Calculated properties

trigonal α-quartz SiO2 (0001), bare and siloxane-reconstructed, then loaded with HCl at 7.0 per square nanometre, recoil ejection of HCl from the surface, kick along the outward normal to the group HCl as a whole, which has no covalent bonds to the surface and whose Cl is outermost, 1.44 nm² cell at 0 K, one trajectory after a recoil of 0.1972 eV, the departing fragment being the kicked atoms with any ligands that hung on them, less any that have broken away / r2SCAN molecular dynamics (remark: may be off, as the trajectory didn't conserve energy well) / magnetic moment within the departing fragment's atomic spheres (at 49.3 fs): 0.00 μB / magnetic moment within the departing fragment's atomic spheres (at 100.3 fs): 0.00 μB / magnetic moment within the departing fragment's atomic spheres (at 157.3 fs): 0.00 μB / magnetic moment within the departing fragment's atomic spheres (at 226.3 fs): 0.00 μB / magnetic moment within the departing fragment's atomic spheres (at 314.8 fs): 0.00 μB / magnetic moment within the departing fragment's atomic spheres (at 403.3 fs): 0.00 μB